Simulation summary

MnK₂S₂ (Ibam), +0.75% uniaxial deformation along [100] | LAK | net spin moment 1.00 Bohr magnetons per atom
Ni₄Co₃Fe (Immm), under biaxial strain of +1.6% in the (100) plane | OFR2 | net spin moment 1.31 Bohr magnetons per atom
Ga₃Co₆Fe (P2₁/m), +1.5% uniaxial deformation along [100] | DFT (PBEsol) | net spin moment 0.92 Bohr magnetons per atom
CrBiS2 (C2/m) | HSE12s | net spin moment 0.00 Bohr magnetons per atom